Computed values

Formula; Symmetry; Theory; Formation energy per hydrogen atom in the random phase approximation [eV]
lithium platinum hydride Li2Pt2H5; Imma, No. 74; derived from the RPA on formation and cohesion (on r2SCAN's orbitals); -0.404